Calculated properties

1. NdScGe [I4/mmm]: r2SCAN, for its lowest face surface energy 0.76 J/m², work function 2.41 eV
2. Y3Pd2In3 intermetallic [P-62m, #189], (10-10) facet: DFT-r2SCAN surface energy 1.16 J/m²
3. Hf3AlN (hafnium aluminum nitride) [Cmcm, #63]: r2SCAN+rVV10 formation energy -1.08 eV per atom
4. Tl2Cu2Hf3Se8 (thallium copper hafnium selenide) [C2/m, #12], (20-1) facet: DFT-r2SCAN surface energy 0.15 J/m²
5. Zn2BeO3 (zinc beryllium oxide) [Cmc2_1, #36], (100) facet: r2SCAN+rVV10 surface energy 1.46 J/m²
6. BaRhHf7O16 (barium rhodium hafnium oxide) [P1, #1]: r2SCAN0 formation energy -3.51 eV per atom
7. RbNdS2 (rubidium neodymium sulfide) [R-3m, #166], (10-14) facet: DFT-r2SCAN (remark: 4f levels left out) ionization potential 4.75 eV
8. Ti3Sn2O10 [Cmm2], Se on Sn's site: the study of a defect in HSE06 (with r2SCAN's lattice and size correction) defect's donor level by HSE06, below the conduction-band bottom 1.92 eV, defect's deepest level by HSE06, from the nearer band edge 1.51 eV
9. monoclinic ZnP2: DFT-r2SCAN net magnetic moment 0.00 μB per atom
10. BaBi3Fe3TiO12 [P1, #1]: DFT-r2SCAN formation energy -1.95 eV per atom
11. Ni2TiSi (nickel titanium silicide) [Fm-3m, #225], (110) facet: RPBE adsorption energy of whole H2O in RPBE -0.70 eV
12. PbGa4O7 [C2/c]: DFT-r2SCAN calculated band gap 3.40 eV
13. α-KErW2O8: DFT-r2SCAN density 7.51 g/cm³
14. Ce2MgNi2 intermetallic [P4/mbm, #127]: DFT-r2SCAN shear modulus 27 GPa, Young's modulus 71 GPa
15. α″-Fe8N, V_N^0 center, N-rich growth conditions: DFT-r2SCAN formation energy 0.99 eV
16. RbMn4Se8 (rubidium manganese selenide) [R-3m, #166]: r2SCAN+U volume 30.5 Å³ per atom
17. Zr5NbC5 (zirconium niobium carbide) [C2/m, #12], dilute limit of F doping: DFT-PBEsol heat of solution of F on C's site -4.19 eV, heat of solution of F on C's site at saturation 0.38 eV, change of volume by one atom of F on C's site 3.7 Å³
18. AgZnGaTe3 [I-42d]: DFT-HSE06 calculated least direct gap 1.40 eV, calculated band gap with spin-orbit coupling 1.14 eV
19. Zr8In intermetallic [Cmcm, #63], spin-restricted: r2SCAN+rVV10 formation energy -0.10 eV per atom
20. HoY3Fe4Ge8O28 [P1, #1], Zn_i center: r2SCAN+U (remark: with the framework broken) binding energy of one added Zn atom -0.53 eV
21. GaAl2N3 (gallium aluminum nitride) [Cm, #8]: DFT-HSE06 net magnetic moment 0.00 μB per atom
22. Ag2GeO3 [P2_12_12_1, #19], element: Ag, temperature: 500, vacancies: 0: PET-MAD corrected by r2SCAN, by classical dynamics (remark: an upper limit) log10 of Ag's tracer diffusion coefficient (or its upper limit) at 500 K in the perfect crystal, in dynamics under a potential corrected by DFT -8.14 cm²/s, log10 of Ag's ionic conductivity (or its upper limit) at 500 K in the perfect crystal, in dynamics under a potential corrected by DFT -3.21 S/cm
23. PrCoSb2 (praseodymium cobalt antimonide) [P4/nmm, #129]: DFT-r2SCAN formation energy -0.68 eV per atom
24. ZnSnBi2 intermetallic [I-42d, #122], (114) facet: r2SCAN+rVV10 surface energy 0.58 J/m²